First-principles data

At the HISS level, V_O defect in amorphous In-Ga-Zn oxide, In/Ga/Zn = 4/1/1 (174-atom sample no. 1) (remark: a learned potential made the glass; not checked against measurements; the highest saddle's energy is only estimated) shows a percolation barrier for migration, referenced to the deepest site, charge +2 of 1.79 eV.
At the DD-r2SCAN level, a substitutional Ti atom in c-silicon (net spin 0 μB at charge 0 and 1 μB at charge -1) (remark: such values missed their lab check) shows a FWHM at 0 K of the luminescence from electron capture by a centre of charge 0 of 0.06 eV and an emission FWHM at 0 K for hole capture in charge state -1 of 0.06 eV.
According to RPBE, the Σ51 (117)[1-10] symmetric tilt grain boundary in fluorite NiSi2 (remark: not checked against measurements; a lower structure may exist; may depend on the cell's size) has a work of separation, W_sep of 1.85 J/m2.
According to LDA, monoclinic (P21/c) HfO2 with La on 6.25% of the cation sites, Ce on 3.12% of the cation sites and compensating vacancies on 1.56% of the O sites (stress-free, one quasi-random Hf29La2CeO63 cell) has an εr^S (static, mean) of 18.8, a lowest principal static dielectric constant at constant strain of 15.9, an intermediate principal component of the static permittivity tensor (clamped) of 19.7 and a highest principal static relative permittivity at constant strain of 20.9.
At the r2SCAN with HSE06 band edges level, a substitutional Sb impurity at the In site in w-indium nitride (with the pure elements as reservoirs) (remark: an unsure finite-size correction; not checked against measurements) shows a formation energy with the Fermi level at midgap of -0.94 eV and a thermodynamically stable charge state at EF = E_VBM + Eg/2 of 2 e.
According to ωB97M-V/SMD//B3LYP-D4, the third transition state in the aqueous cleavage of the Si-Si bond of SiH2(OH)-Si(SiH3)2GeH3 (a cluster model of SiGe) by HF2⁻ (3 further explicit waters, etchant at 1 mol/L, associative path; at this point: Si-Si breaks and H transfer) has a Wiberg bond index of the Si–Si bond to the leaving group of 0.34, an intrinsic atomic orbital partial charge on the central silicon atom of 1.31 e and an IAO-derived partial atomic charge on the Si being displaced of -0.37 e.
According to rev-vdW-DF2//r2SCAN+rVV10, the reaction OH* + Si(nBu)(OH)3 → C4H11O3Si* + H2O (Si(nBu)(OH)3 = butyltrihydroxysilane) on a-SiO2 slab with 4.1 surface OH per nm² (1.45 nm² cell) (remark: not checked against measurements; one patch of a glass that a learned potential made; the reference surface relaxed to a lower form; the slab has a lower form) has a ΔEr for forming the adsorbed products from the non-interacting reactants of -0.78 eV, an energy of the separated products relative to the separated reactants of -0.57 eV and a desorption energy of the gaseous by-product of 0.21 eV.
According to r2SCAN-D4//ωB97X-D3(BJ), Br atom loss from gaseous MoOClBr to form MoOCl (remark: not checked against measurements) has a bond dissociation energy at 0 K of 3.86 eV.
At the r2SCAN level, molybdenum (Im-3m) (in tension along [211], other stresses relaxed) shows a true stress at 15% elongation of 25.7 GPa, a true stress at 17.5% elongation of 27.5 GPa, a true stress at 20% elongation of 28.2 GPa, a true stress at 21.2% elongation of 28.0 GPa and a true stress at 22.5% elongation of 25.5 GPa.
According to r2SCAN+rVV10, the etch step HBr(g) → Br (on 3 Au) + H (on 1 Au) (HBr breaking its H-Br bond) on clean Au(111) (1.16 nm² cell) has a r(Br-H) at the TS, bond broken of 1.92 angstrom and a lower-bound estimate of the imaginary harmonic frequency at the transition state of 235 cm^-1.
At the DD-r2SCAN level, a defect pair of a substitutional C impurity at the As site and a substitutional O impurity at the As site in cubic aluminum arsenide (in its lowest form at each charge) (remark: the pair may not be bound; not checked against measurements) shows a lowest principal value of the elastic dipole tensor for q = -2, EF = E_VBM (positive = expansive) of -31.4 eV, a P2 (principal elastic dipole components ordered P1 ≤ P2 ≤ P3, positive = expansive), q = -2, EF = E_VBM of -28.2 eV and a largest principal value of the elastic dipole tensor in charge state -2 with the Fermi level at the VBM (positive for lattice expansion) of -14.8 eV.
According to r2SCAN+rVV10, tetragonal P42/nmc HfO2 with Gd substituting 6.25% of the cation sites and charge-compensating vacancies on 1.56% of the O sites (stress-free, one quasi-random Hf30Gd2O63 cell) has an average Bader charge per Gd atom of 2.22 e, an average Bader charge per Hf atom of 2.74 e and an average Bader charge per O atom of -1.37 e.
According to LC-ωPBE-D3(BJ)/SMD//B3LYP-D4 with no outer waters, the aqueous conversion of [MoO2(C4H5O6)(OH)(H2O)] (distorted octahedral, singlet, ligand bound by 1 alcohol OH and 1 carboxyl O, protonated at alcohol O, carboxyl O and coordinated alcohol O) to [MoO2(C4H5O6)(OH)] (octahedral, singlet, ligand bound by 1 alcohol O and 2 carboxyl O, protonated at alcohol O and carboxyl O ×2) (balanced by liquid water; ligand, in any protonation state: L-tartrate) (remark: not checked against measurements) has a standard Gibbs energy difference (products − reactants) at 25 °C of 12.9 kJ/mol.
According to a mean-field microkinetic model on optB88-vdW//rev-vdW-DF2 (worse than guessing on published processes), thermally activated atomic layer deposition of Mo3Si on the Si termination of Mo3Si(110) by alternating exposure to Mo[N(CH3)2]4 and then Si3H8 (doses: 10 Pa for 2 s then 100 Pa for 10 s, with 5 s purges) (remark: this model missed its lab check; growth from the precursor alone may be false; the model has no sink for the precursor's carbon, so any that stays limits growth; saturation is unsure, as dense layers rebuild the surface; self-limited growth, off the film's composition, with solid C favoured; the precursor alone deposits more if its residues can form a compound; growth that counts as self-limited may still rise with the dose) has a net GPC (Mo, 300 °C) of 0.32 atoms/nm², a net GPC (Si, 300 °C) of 0.64 atoms/nm², a net GPC (Mo, 400 °C) of 0.19 atoms/nm² and a net GPC (Si, 400 °C) of 0.38 atoms/nm².
At the r2SCAN+rVV10 level, XeF2 adsorbed on bare Ti(0001) (coverage 0.84 per nm², reacted: split into Xe (unbound) and 2 × F (on Ti), 2 Xe-F bonds opened) (remark: the slab's magnetism is unchecked; the slab's magnetism is probably much exaggerated) shows an adsorption-induced work function change of -0.17 eV and a size of the Hirshfeld-partitioned spin moment on the adsorbed species of 0.17 Bohr magnetons.
According to ωB97X-D3(BJ), the reactant complex of the gas-phase reaction CH3CH2SH + Si(OH)3(Si(OH)3) → SiH(OH)3 + Si(OH)3(SCH2CH3) (singlet; second reactant: a molecular model of an oxygen vacancy, which is an Si-Si bond; surface modeled: silica) has a relative entropy at 298 K and 1 bar (vs. separated reactants) of -171.3 J/(mol K) and a net Hirshfeld charge on the first reactant moiety of 0.06 e.